| Crystal | Space group | System | Method | Remark | Result |
|---|---|---|---|---|---|
| Ag1 Br2 Cl2 Cu1 | C2 | - | DFT (LDA) | not the ground state; doubtful | E_f -0.61 eV atom⁻¹ |
| Al1 C1 Nb2 | R-3m | - | hybrid DFT (HSE06) | - | V/N 14.7 Å^3/atom |
| B2 K1 Nb1 O6 | R-3 | - | hybrid DFT (HSE06) | - | theoretical Eg (direct) 4.337 eV |
| Ga1 Mn1 V1 | I4mm | - | hybrid DFT (HSE06) | - | theoretical Eg 0.00 eV |
| Zr2CuSn | P4/mmm | - | DFT (r2SCAN) | - | ab-plane ρ × λ 10.38 10⁻¹⁶ Ω m²; (ρλ)_c 13.32 10⁻¹⁶ Ω m² |
| HfTa2N | P4/nmm | - | DFT-PBEsol | - | DOS within ~0.2 eV of EF 0.641 states/eV per atom |
| Au1 In1 S2 | R-3m | under uniaxial strain of +2% in the [0001] direction, other dimensions fixed | PET-MAD-S 1.6+D3(BJ) (machine-learned potential) | - | E(ε) − E(0) 7.008 meV per atom; uniaxial stress σ (positive in tension) 4.713 GPa |
| Al2 Fe1 Pt1 | P4/mmm | - | hybrid DFT (HSE06) | - | V/N 12.6 Å^3/atom |